Relaxed structures from a DFT study of Ti in place of Al at the 180° domain wall on (10-10) in wurtzite AlN

They can include metastable forms and reference structures, such as a clean host or a free molecule. Learned potentials proposed many of the starting structures, and made any amorphous part.

The defect with the wall at one place (Al215N216Ti, charge +1), relaxed in r2SCAN+rVV10:
432
Lattice="14.9181 0 0 0 12.4148 0 -0.0006 1.5534 24.2525" pbc="T T T"
N 2.722 2.243 0.942
Al 4.643 2.243 0.947
N 7.695 2.243 0.942
Al 9.615 2.243 0.947
N 12.667 2.243 0.942
Al 14.587 2.243 0.946
N 2.723 5.346 0.942
Al 4.643 5.346 0.946
N 7.695 5.346 0.942
Al 9.615 5.346 0.947
N 12.667 5.346 0.942
Al 14.587 5.346 0.946
N 2.722 8.45 0.942
Al 4.643 8.45 0.947
N 7.695 8.45 0.942
Al 9.615 8.45 0.947
N 12.668 8.45 0.942
Al 14.588 8.45 0.946
N 2.722 11.554 0.942
Al 4.643 11.554 0.947
N 7.695 11.554 0.942
Al 9.615 11.554 0.947
N 12.668 11.554 0.942
Al 14.588 11.554 0.946
N 0.253 0.691 1.815
Al 2.141 0.691 1.803
N 5.226 0.691 1.816
Al 7.113 0.691 1.804
N 10.198 0.691 1.817
Al 12.085 0.691 1.803
N 0.253 3.795 1.815
Al 2.141 3.795 1.803
N 5.226 3.795 1.815
Al 7.114 3.794 1.804
N 10.198 3.794 1.817
Al 12.085 3.795 1.803
N 0.253 6.898 1.815
Al 2.141 6.898 1.803
N 5.226 6.898 1.815
Al 7.114 6.898 1.804
N 10.198 6.898 1.817
Al 12.086 6.898 1.803
N 0.253 10.002 1.815
Al 2.141 10.002 1.803
N 5.226 10.002 1.815
Al 7.113 10.002 1.804
N 10.198 10.002 1.817
Al 12.086 10.002 1.803
N 2.732 0.691 3.604
Al 4.627 0.691 3.607
N 7.704 0.691 3.605
Al 9.599 0.691 3.608
N 12.677 0.691 3.605
Al 14.572 0.691 3.605
N 2.732 3.795 3.603
Al 4.627 3.795 3.607
N 7.704 3.795 3.605
Al 9.599 3.795 3.608
N 12.677 3.795 3.604
Al 14.572 3.796 3.605
N 2.732 6.898 3.603
Al 4.627 6.898 3.607
N 7.704 6.898 3.605
Al 9.599 6.898 3.608
N 12.677 6.898 3.604
Al 14.572 6.897 3.605
N 2.732 10.002 3.604
Al 4.627 10.002 3.607
N 7.704 10.002 3.605
Al 9.599 10.002 3.608
N 12.677 10.002 3.605
Al 14.572 10.002 3.605
N 0.246 2.243 4.497
Al 2.146 2.244 4.493
N 5.218 2.243 4.5
Al 7.117 2.243 4.495
N 10.19 2.243 4.502
Al 12.088 2.243 4.494
N 0.246 5.347 4.5
Al 2.145 5.346 4.494
N 5.218 5.346 4.5
Al 7.117 5.346 4.496
N 10.191 5.346 4.502
Al 12.089 5.346 4.495
N 0.246 8.45 4.497
Al 2.146 8.449 4.493
N 5.218 8.45 4.5
Al 7.117 8.45 4.495
Al 12.088 8.449 4.494
N 10.19 8.45 4.502
N 0.246 11.554 4.498
Al 2.145 11.554 4.492
N 5.217 11.554 4.5
Al 7.116 11.554 4.495
N 10.19 11.554 4.502
Al 12.088 11.554 4.494
N 2.731 2.244 6.291
Al 4.63 2.245 6.288
N 7.703 2.243 6.293
Al 9.599 2.244 6.29
N 12.677 2.243 6.292
Al 14.574 2.248 6.282
N 2.731 5.347 6.292
Al 4.63 5.347 6.289
N 7.703 5.347 6.293
Al 9.601 5.347 6.291
N 12.677 5.347 6.293
Al 14.575 5.347 6.287
N 2.731 8.449 6.291
Al 4.63 8.449 6.288
Al 9.599 8.449 6.29
N 12.677 8.45 6.292
Al 14.574 8.445 6.282
N 7.703 8.45 6.293
N 2.731 11.554 6.292
Al 4.63 11.554 6.288
N 7.702 11.554 6.293
Al 9.598 11.554 6.29
N 12.676 11.554 6.293
Al 14.573 11.554 6.283
N 0.246 0.693 7.18
Al 2.146 0.693 7.176
N 5.215 0.691 7.187
Al 7.113 0.691 7.182
N 10.188 0.691 7.191
Al 12.083 0.693 7.176
N 0.245 3.794 7.188
Al 2.144 3.796 7.182
N 5.216 3.795 7.188
Al 7.114 3.795 7.184
N 10.19 3.794 7.19
Al 12.086 3.796 7.182
N 0.245 6.899 7.188
Al 2.144 6.897 7.182
N 5.216 6.898 7.188
Al 7.114 6.898 7.184
N 10.19 6.899 7.19
Al 12.086 6.897 7.182
N 0.246 10 7.18
Al 2.146 10 7.176
N 5.215 10.002 7.187
Al 7.113 10.002 7.182
N 10.188 10.002 7.191
Al 12.083 10 7.176
N 2.73 0.695 8.978
Al 4.634 0.696 8.975
N 7.697 0.69 8.981
Al 9.594 0.694 8.979
N 12.678 0.692 8.979
Al 14.568 0.72 8.951
N 2.73 3.795 8.979
Al 4.631 3.797 8.978
N 7.702 3.795 8.98
Al 9.6 3.796 8.979
N 12.677 3.794 8.98
Al 14.575 3.801 8.974
N 2.73 6.898 8.979
Al 4.631 6.896 8.978
N 7.702 6.899 8.98
Al 9.599 6.897 8.979
N 12.678 6.899 8.98
Al 14.575 6.892 8.974
N 2.73 9.998 8.978
Al 4.634 9.997 8.975
N 7.697 10.004 8.981
Al 9.594 10 8.979
N 12.678 10.002 8.979
Al 14.568 9.973 8.951
N 0.255 11.554 9.841
Al 12.069 11.554 9.838
N 0.245 2.243 9.877
Al 2.145 2.248 9.867
N 5.214 2.244 9.877
Al 7.11 2.245 9.868
N 10.187 2.242 9.877
Al 12.077 2.248 9.865
N 0.245 5.347 9.878
Al 2.142 5.347 9.869
N 5.216 5.347 9.877
Al 7.111 5.347 9.869
N 10.189 5.347 9.877
Al 12.082 5.347 9.867
Al 2.145 8.445 9.867
N 5.214 8.449 9.877
Al 7.11 8.449 9.868
Al 12.077 8.446 9.865
N 0.246 8.451 9.877
N 10.187 8.452 9.877
Al 2.179 11.554 9.852
N 5.203 11.554 9.878
Al 7.104 11.554 9.868
N 10.188 11.554 9.879
N 2.738 2.248 11.665
N 7.704 2.241 11.665
Al 9.591 2.245 11.674
N 12.687 2.244 11.662
Al 4.632 2.25 11.674
Al 14.566 2.282 11.663
N 2.74 5.347 11.664
Al 4.629 5.347 11.675
N 7.709 5.347 11.664
Al 9.596 5.347 11.674
N 12.684 5.347 11.663
Al 14.571 5.347 11.675
N 2.738 8.446 11.665
Al 4.632 8.443 11.674
Al 9.591 8.448 11.674
N 12.687 8.449 11.662
Al 14.566 8.412 11.663
N 7.704 8.452 11.665
N 2.711 11.554 11.669
Al 4.626 11.554 11.676
N 7.7 11.554 11.665
Al 9.587 11.554 11.675
N 12.689 11.554 11.664
Ti 14.615 11.554 11.679
N 0.239 3.801 12.543
Al 2.161 3.801 12.539
N 5.207 3.796 12.542
Al 7.128 3.797 12.536
N 10.179 3.794 12.538
Al 12.095 3.8 12.535
N 0.239 6.893 12.543
Al 2.161 6.892 12.539
N 5.207 6.898 12.542
Al 7.128 6.897 12.536
N 10.179 6.9 12.538
Al 12.095 6.893 12.535
N 5.19 10.003 12.544
Al 7.119 10.002 12.535
N 10.18 10.004 12.537
Al 12.083 9.978 12.543
N 5.19 13.106 12.544
Al 7.119 13.107 12.535
N 10.18 13.104 12.537
Al 12.084 13.13 12.543
N 0.247 9.969 12.56
Al 2.206 9.986 12.554
N 0.247 13.139 12.56
Al 2.206 13.123 12.554
Al 0.336 3.799 14.425
N 2.255 3.795 14.414
Al 5.31 3.797 14.422
N 7.229 3.795 14.412
Al 10.277 3.796 14.42
N 12.2 3.795 14.409
Al 0.336 6.895 14.425
N 2.255 6.899 14.414
Al 5.31 6.898 14.422
N 7.229 6.899 14.412
Al 10.277 6.899 14.42
N 12.2 6.9 14.409
N 2.259 10.002 14.42
Al 5.31 10.001 14.427
N 7.226 10.003 14.409
Al 10.275 10.003 14.423
N 12.203 10.003 14.408
N 2.259 13.107 14.42
Al 5.309 13.108 14.427
N 7.226 13.106 14.409
Al 10.275 13.106 14.423
N 12.203 13.106 14.408
Al 0.353 9.993 14.463
Al 0.353 13.116 14.463
N 4.726 2.244 15.289
Al 7.808 2.244 15.279
N 9.697 2.242 15.285
Al 12.778 2.247 15.281
N 14.669 2.248 15.292
Al 2.843 2.252 15.289
Al 2.838 5.347 15.282
N 4.725 5.347 15.288
Al 7.809 5.347 15.279
N 9.697 5.347 15.286
Al 12.779 5.347 15.279
N 14.668 5.347 15.289
Al 2.843 8.442 15.289
N 4.726 8.45 15.289
Al 7.808 8.45 15.279
Al 12.778 8.448 15.281
N 14.669 8.447 15.292
N 9.697 8.452 15.285
Al 2.845 11.555 15.293
N 4.726 11.554 15.29
Al 7.807 11.554 15.278
N 9.697 11.555 15.286
Al 12.778 11.555 15.281
N 14.673 11.554 15.286
Al 0.349 2.248 17.094
N 2.244 2.244 17.078
Al 5.325 2.244 17.087
N 7.219 2.243 17.074
Al 10.294 2.244 17.085
N 12.19 2.244 17.074
Al 0.349 5.347 17.087
N 2.244 5.347 17.076
Al 5.324 5.347 17.086
N 7.218 5.347 17.075
Al 10.294 5.347 17.084
N 12.19 5.347 17.073
Al 0.349 8.447 17.094
N 2.244 8.451 17.078
Al 5.325 8.45 17.087
N 7.219 8.451 17.074
Al 10.294 8.45 17.085
N 12.19 8.451 17.074
Al 0.349 11.555 17.096
N 2.243 11.555 17.078
Al 5.325 11.555 17.089
N 7.219 11.555 17.074
Al 10.294 11.555 17.086
N 12.191 11.555 17.073
Al 2.833 3.797 17.975
N 4.731 3.796 17.972
Al 7.805 3.796 17.971
N 9.704 3.795 17.971
Al 12.775 3.796 17.972
N 14.674 3.797 17.974
Al 2.833 6.898 17.975
N 4.731 6.899 17.972
Al 7.805 6.899 17.971
N 9.704 6.899 17.971
Al 12.775 6.898 17.972
N 14.674 6.897 17.974
Al 2.833 10.002 17.976
N 4.731 10.003 17.972
Al 7.806 10.003 17.972
N 9.705 10.003 17.971
Al 12.775 10.002 17.973
N 14.675 10.002 17.972
Al 2.833 13.108 17.976
N 4.731 13.107 17.972
Al 7.806 13.107 17.972
N 9.705 13.106 17.971
Al 12.775 13.107 17.973
N 14.675 13.107 17.972
Al 0.344 3.797 19.771
N 2.243 3.796 19.764
Al 5.319 3.796 19.769
N 7.217 3.796 19.763
Al 10.29 3.796 19.768
N 12.189 3.796 19.763
Al 0.344 6.898 19.771
N 2.243 6.899 19.764
Al 5.319 6.899 19.769
N 7.217 6.899 19.763
Al 10.29 6.899 19.768
N 12.189 6.899 19.763
Al 0.344 10.002 19.771
N 2.243 10.003 19.764
Al 5.319 10.003 19.77
N 7.217 10.003 19.762
Al 10.29 10.003 19.769
N 12.189 10.003 19.763
Al 0.344 13.107 19.771
N 2.243 13.107 19.764
Al 5.319 13.107 19.77
N 7.217 13.107 19.762
Al 10.29 13.107 19.769
N 12.189 13.107 19.763
Al 2.835 2.244 20.656
N 4.73 2.244 20.659
Al 7.808 2.244 20.655
N 9.703 2.244 20.659
Al 12.779 2.244 20.655
N 14.675 2.244 20.66
Al 2.835 5.348 20.657
N 4.73 5.348 20.659
Al 7.808 5.348 20.655
N 9.703 5.348 20.659
Al 12.779 5.348 20.656
N 14.675 5.348 20.661
Al 2.835 8.451 20.656
N 4.73 8.451 20.659
Al 7.808 8.451 20.655
N 9.703 8.451 20.659
Al 12.779 8.451 20.655
N 14.675 8.451 20.659
Al 2.835 11.555 20.656
N 4.73 11.555 20.659
Al 7.808 11.555 20.655
N 9.703 11.555 20.659
Al 12.78 11.555 20.655
N 14.675 11.555 20.659
N 2.236 2.244 22.448
N 7.21 2.244 22.448
N 12.182 2.244 22.448
N 2.236 5.348 22.448
N 7.21 5.348 22.448
N 12.181 5.348 22.448
N 2.236 8.451 22.448
N 7.21 8.451 22.447
N 12.182 8.451 22.448
N 2.236 11.555 22.448
N 7.21 11.555 22.448
N 12.182 11.555 22.448
Al 0.348 2.244 22.46
Al 5.322 2.244 22.459
Al 10.294 2.244 22.459
Al 0.348 5.348 22.46
Al 5.322 5.348 22.459
Al 10.294 5.348 22.459
Al 0.348 8.451 22.46
Al 5.322 8.451 22.459
Al 10.294 8.451 22.459
Al 0.348 11.555 22.46
Al 5.322 11.555 22.459
Al 10.294 11.555 22.459
Al 2.82 3.796 23.316
N 4.74 3.796 23.321
Al 7.793 3.796 23.316
N 9.713 3.796 23.322
Al 12.765 3.796 23.316
N 14.685 3.796 23.322
Al 2.82 6.9 23.316
N 4.74 6.899 23.321
Al 7.793 6.899 23.316
N 9.713 6.899 23.322
Al 12.764 6.899 23.316
N 14.685 6.9 23.321
Al 2.82 10.003 23.316
N 4.74 10.003 23.321
Al 7.793 10.003 23.316
N 9.713 10.003 23.322
Al 12.765 10.003 23.316
N 14.685 10.003 23.321
Al 2.82 13.107 23.316
N 4.74 13.107 23.321
Al 7.793 13.107 23.316
N 9.713 13.107 23.322
Al 12.765 13.107 23.316
N 14.685 13.107 23.321

The defect with the wall at one place (Al215N216Ti, charge +1), relaxed in r2SCAN+rVV10:
432
Lattice="14.9181 0 0 0 12.4148 0 -0.0006 1.5534 24.2525" pbc="T T T"
N 2.723 2.243 0.942
Al 4.643 2.243 0.947
N 7.695 2.243 0.942
Al 9.615 2.243 0.947
N 12.668 2.243 0.942
Al 14.588 2.243 0.946
N 2.723 5.346 0.941
Al 4.643 5.346 0.946
N 7.696 5.346 0.942
Al 9.615 5.346 0.947
N 12.668 5.346 0.942
Al 14.588 5.346 0.946
N 2.723 8.45 0.941
Al 4.643 8.45 0.946
N 7.695 8.45 0.942
Al 9.615 8.45 0.947
N 12.668 8.45 0.942
Al 14.588 8.45 0.946
N 2.723 11.554 0.942
Al 4.643 11.554 0.947
N 7.695 11.554 0.942
Al 9.615 11.554 0.947
N 12.668 11.554 0.942
Al 14.588 11.554 0.946
N 0.253 0.691 1.815
Al 2.141 0.691 1.802
N 5.226 0.691 1.815
Al 7.114 0.691 1.804
N 10.198 0.691 1.817
Al 12.086 0.691 1.803
N 0.253 3.795 1.814
Al 2.142 3.795 1.802
N 5.226 3.794 1.815
Al 7.114 3.794 1.804
N 10.198 3.794 1.817
Al 12.086 3.795 1.803
N 0.253 6.898 1.814
Al 2.142 6.898 1.802
N 5.226 6.898 1.815
Al 7.114 6.898 1.804
N 10.198 6.898 1.817
Al 12.086 6.898 1.803
N 0.253 10.002 1.815
Al 2.141 10.002 1.802
N 5.226 10.002 1.815
Al 7.114 10.002 1.804
N 10.198 10.002 1.817
Al 12.086 10.002 1.803
N 2.732 0.691 3.604
Al 4.627 0.691 3.606
N 7.704 0.691 3.605
Al 9.599 0.691 3.608
N 12.677 0.691 3.605
Al 14.572 0.691 3.605
N 2.732 3.795 3.603
Al 4.628 3.795 3.606
N 7.705 3.795 3.605
Al 9.599 3.795 3.608
N 12.677 3.795 3.604
Al 14.572 3.796 3.605
N 2.732 6.898 3.603
Al 4.628 6.898 3.606
N 7.705 6.898 3.605
Al 9.599 6.898 3.608
N 12.677 6.898 3.605
Al 14.572 6.897 3.605
N 2.732 10.002 3.604
Al 4.628 10.002 3.606
N 7.704 10.002 3.605
Al 9.599 10.002 3.608
N 12.677 10.002 3.605
Al 14.572 10.002 3.604
N 0.246 2.243 4.497
Al 2.146 2.244 4.492
N 5.218 2.243 4.5
Al 7.117 2.243 4.495
N 10.191 2.243 4.502
Al 12.089 2.244 4.494
N 0.246 5.346 4.5
Al 2.145 5.346 4.494
N 5.218 5.346 4.5
Al 7.117 5.346 4.496
N 10.191 5.346 4.502
Al 12.089 5.346 4.495
N 0.246 8.449 4.497
Al 2.146 8.449 4.492
N 5.218 8.45 4.5
Al 7.117 8.45 4.495
Al 12.089 8.449 4.494
N 10.191 8.45 4.502
N 0.246 11.554 4.498
Al 2.145 11.554 4.492
N 5.218 11.554 4.5
Al 7.117 11.554 4.495
N 10.191 11.554 4.502
Al 12.089 11.554 4.494
N 2.732 2.244 6.29
Al 4.63 2.245 6.288
N 7.703 2.243 6.293
Al 9.599 2.244 6.29
N 12.677 2.243 6.293
Al 14.574 2.248 6.281
N 2.731 5.347 6.291
Al 4.63 5.347 6.288
N 7.703 5.347 6.293
Al 9.601 5.347 6.291
N 12.677 5.347 6.293
Al 14.574 5.347 6.287
N 2.732 8.449 6.29
Al 4.63 8.448 6.287
Al 9.599 8.449 6.29
N 12.677 8.45 6.293
Al 14.574 8.445 6.281
N 7.703 8.45 6.293
N 2.731 11.554 6.291
Al 4.63 11.554 6.287
N 7.702 11.554 6.293
Al 9.598 11.554 6.29
N 12.676 11.554 6.294
Al 14.573 11.554 6.282
N 0.246 0.693 7.18
Al 2.146 0.694 7.176
N 5.216 0.691 7.187
Al 7.114 0.691 7.183
N 10.188 0.691 7.191
Al 12.083 0.693 7.177
N 0.245 3.794 7.188
Al 2.144 3.796 7.182
N 5.216 3.795 7.188
Al 7.115 3.795 7.185
N 10.19 3.794 7.19
Al 12.086 3.796 7.184
N 0.245 6.899 7.188
Al 2.144 6.897 7.182
N 5.216 6.898 7.188
Al 7.115 6.898 7.185
N 10.19 6.899 7.19
Al 12.086 6.897 7.184
N 0.246 10 7.18
Al 2.146 10 7.176
N 5.216 10.002 7.187
Al 7.114 10.002 7.183
N 10.188 10.002 7.191
Al 12.083 10 7.177
Al 14.567 0.721 8.949
Al 14.567 9.972 8.949
N 2.73 0.695 8.976
Al 4.633 0.697 8.973
N 7.697 0.689 8.982
Al 9.594 0.693 8.978
N 12.678 0.692 8.98
N 2.73 3.796 8.979
Al 4.63 3.797 8.976
N 7.702 3.794 8.981
Al 9.598 3.796 8.978
N 12.677 3.794 8.981
Al 14.574 3.801 8.973
N 2.73 6.898 8.979
Al 4.63 6.896 8.976
N 7.701 6.899 8.981
Al 9.598 6.897 8.978
N 12.677 6.899 8.981
Al 14.574 6.892 8.973
N 2.73 9.998 8.976
Al 4.633 9.997 8.973
N 7.697 10.004 8.982
Al 9.593 10 8.978
N 12.678 10.001 8.98
N 0.256 11.554 9.839
Al 12.073 11.554 9.844
N 0.245 2.243 9.877
Al 2.147 2.248 9.87
N 5.214 2.244 9.876
Al 7.112 2.245 9.873
N 10.187 2.242 9.878
Al 12.08 2.248 9.871
N 0.245 5.347 9.878
Al 2.144 5.347 9.873
N 5.215 5.347 9.877
Al 7.113 5.347 9.874
N 10.189 5.347 9.877
Al 12.084 5.347 9.873
Al 2.147 8.445 9.87
N 5.214 8.449 9.876
Al 7.112 8.449 9.873
Al 12.079 8.446 9.871
N 0.245 8.451 9.877
N 10.187 8.452 9.878
Al 2.183 11.554 9.853
N 5.202 11.554 9.877
Al 7.106 11.554 9.874
N 10.19 11.554 9.88
N 2.73 2.248 11.666
Al 4.634 2.25 11.668
N 7.697 2.241 11.669
Al 9.595 2.245 11.669
N 12.678 2.244 11.668
Al 14.569 2.281 11.659
N 2.731 5.347 11.667
Al 4.632 5.347 11.669
N 7.701 5.347 11.668
Al 9.599 5.347 11.669
N 12.677 5.347 11.667
Al 14.575 5.347 11.669
N 2.73 8.446 11.666
Al 4.634 8.444 11.668
Al 9.594 8.448 11.669
N 12.678 8.45 11.668
Al 14.568 8.412 11.659
N 7.697 8.452 11.669
N 2.7 11.554 11.669
Al 4.628 11.554 11.67
N 7.694 11.554 11.668
Al 9.591 11.554 11.67
N 12.69 11.554 11.668
Ti 14.619 11.554 11.671
N 0.247 3.801 12.569
Al 2.145 3.801 12.563
N 5.215 3.796 12.566
Al 7.111 3.796 12.561
N 10.188 3.794 12.564
Al 12.079 3.801 12.562
N 0.247 6.893 12.569
Al 2.144 6.893 12.563
N 5.215 6.898 12.566
Al 7.111 6.897 12.561
N 10.187 6.9 12.564
Al 12.079 6.893 12.562
N 0.256 9.97 12.585
Al 2.181 9.985 12.572
N 5.203 10.003 12.565
Al 7.104 10.002 12.56
N 10.19 10.005 12.563
Al 12.071 9.977 12.574
N 0.257 13.139 12.585
Al 2.182 13.124 12.572
N 5.203 13.105 12.565
Al 7.104 13.107 12.56
N 10.19 13.104 12.563
Al 12.071 13.132 12.574
N 2.739 3.796 14.354
Al 4.629 3.797 14.368
N 7.71 3.795 14.353
Al 9.596 3.796 14.366
N 12.684 3.795 14.351
Al 14.572 3.8 14.371
N 2.739 6.899 14.354
Al 4.628 6.897 14.368
N 7.71 6.899 14.353
Al 9.596 6.898 14.366
N 12.684 6.899 14.351
Al 14.571 6.894 14.371
N 2.738 10.001 14.36
Al 4.631 10.001 14.373
N 7.705 10.003 14.351
Al 9.591 10.002 14.368
N 12.685 10.002 14.354
Al 14.564 9.992 14.411
N 2.739 13.107 14.36
Al 4.631 13.108 14.373
N 7.705 13.106 14.351
Al 9.592 13.107 14.368
N 12.685 13.106 14.354
Al 14.565 13.117 14.411
N 0.239 2.25 15.235
Al 2.161 2.249 15.233
N 5.207 2.245 15.23
Al 7.127 2.245 15.225
N 10.18 2.242 15.226
Al 12.095 2.249 15.228
N 0.238 5.347 15.23
Al 2.158 5.347 15.228
N 5.208 5.347 15.229
Al 7.128 5.347 15.225
N 10.181 5.347 15.226
Al 12.099 5.347 15.225
N 0.239 8.444 15.235
Al 2.161 8.445 15.232
N 5.207 8.449 15.23
Al 7.127 8.449 15.225
Al 12.095 8.445 15.228
N 10.18 8.452 15.226
N 0.239 11.554 15.229
Al 2.163 11.554 15.233
N 5.205 11.554 15.231
Al 7.127 11.554 15.226
N 10.178 11.554 15.226
Al 12.091 11.555 15.228
Al 0.338 2.247 17.119
N 2.256 2.244 17.104
Al 5.309 2.244 17.112
N 7.229 2.244 17.1
Al 10.277 2.244 17.111
N 12.2 2.244 17.099
Al 0.336 5.347 17.113
N 2.256 5.347 17.102
Al 5.309 5.347 17.111
N 7.228 5.347 17.1
Al 10.279 5.347 17.109
N 12.2 5.347 17.099
Al 0.338 8.447 17.119
N 2.256 8.45 17.104
Al 5.309 8.45 17.112
N 7.229 8.451 17.1
Al 10.277 8.451 17.111
N 12.2 8.451 17.099
Al 0.339 11.555 17.119
N 2.256 11.555 17.103
Al 5.31 11.555 17.113
N 7.229 11.555 17.099
Al 10.277 11.555 17.111
N 12.2 11.555 17.098
Al 2.839 3.797 17.97
N 4.726 3.796 17.976
Al 7.809 3.796 17.966
N 9.697 3.795 17.974
Al 12.781 3.796 17.967
N 14.669 3.797 17.977
Al 2.839 6.898 17.97
N 4.725 6.899 17.976
Al 7.809 6.899 17.966
N 9.697 6.899 17.974
Al 12.781 6.898 17.967
N 14.669 6.898 17.977
Al 2.84 10.002 17.97
N 4.725 10.003 17.975
Al 7.809 10.002 17.967
N 9.697 10.003 17.974
Al 12.78 10.002 17.967
N 14.669 10.002 17.974
Al 2.84 13.107 17.97
N 4.726 13.107 17.975
Al 7.809 13.107 17.967
N 9.697 13.106 17.974
Al 12.78 13.107 17.967
N 14.669 13.107 17.974
Al 0.348 3.796 19.776
N 2.245 3.796 19.764
Al 5.322 3.796 19.774
N 7.218 3.796 19.763
Al 10.293 3.796 19.773
N 12.19 3.796 19.762
Al 0.348 6.898 19.776
N 2.245 6.899 19.764
Al 5.322 6.899 19.774
N 7.218 6.899 19.763
Al 10.293 6.899 19.773
N 12.19 6.899 19.762
Al 0.348 10.003 19.775
N 2.244 10.003 19.764
Al 5.322 10.003 19.775
N 7.218 10.003 19.763
Al 10.293 10.003 19.774
N 12.19 10.003 19.762
Al 0.348 13.107 19.775
N 2.244 13.107 19.764
Al 5.322 13.107 19.775
N 7.218 13.107 19.763
Al 10.293 13.107 19.774
N 12.19 13.107 19.762
Al 2.835 2.244 20.655
N 4.731 2.244 20.659
Al 7.808 2.244 20.654
N 9.704 2.244 20.659
Al 12.779 2.244 20.654
N 14.676 2.244 20.659
Al 2.835 5.347 20.655
N 4.731 5.347 20.66
Al 7.808 5.347 20.654
N 9.704 5.347 20.659
Al 12.779 5.347 20.654
N 14.676 5.347 20.66
Al 2.835 8.451 20.655
N 4.731 8.451 20.659
Al 7.808 8.451 20.654
N 9.704 8.451 20.659
Al 12.779 8.451 20.654
N 14.676 8.451 20.659
Al 2.835 11.555 20.655
N 4.731 11.555 20.659
Al 7.808 11.555 20.654
N 9.704 11.555 20.659
Al 12.779 11.555 20.654
N 14.676 11.555 20.659
N 2.237 2.244 22.448
N 7.21 2.244 22.448
N 12.182 2.244 22.448
N 2.237 5.348 22.448
N 7.21 5.348 22.448
N 12.182 5.348 22.448
N 2.237 8.451 22.448
N 7.21 8.451 22.448
N 12.182 8.451 22.447
N 2.237 11.555 22.448
N 7.21 11.555 22.448
N 12.182 11.555 22.447
Al 0.349 2.244 22.46
Al 5.323 2.244 22.46
Al 10.295 2.244 22.46
Al 0.349 5.348 22.461
Al 5.323 5.348 22.46
Al 10.295 5.348 22.46
Al 0.349 8.451 22.46
Al 5.323 8.451 22.46
Al 10.295 8.451 22.46
Al 0.349 11.555 22.46
Al 5.323 11.555 22.46
Al 10.295 11.555 22.46
Al 2.821 3.796 23.316
N 4.741 3.796 23.321
Al 7.793 3.796 23.316
N 9.713 3.796 23.322
Al 12.765 3.796 23.316
N 14.685 3.796 23.321
Al 2.821 6.899 23.316
N 4.741 6.899 23.321
Al 7.793 6.899 23.316
N 9.713 6.899 23.322
Al 12.765 6.899 23.316
N 14.685 6.9 23.321
Al 2.821 10.003 23.316
N 4.741 10.003 23.321
Al 7.793 10.003 23.316
N 9.713 10.003 23.322
Al 12.765 10.003 23.316
N 14.685 10.003 23.321
Al 2.821 13.107 23.316
N 4.741 13.107 23.321
Al 7.793 13.107 23.316
N 9.713 13.107 23.322
Al 12.765 13.107 23.316
N 14.685 13.107 23.321
